Sc4Au2AgGa in R-3m, neutral Ag vacancy, 32-atom cell, from the pure elements
functional: TM
remark: doubtful: it includes the strain energy of another functional's geometry
defect formation energy: 1.23 eV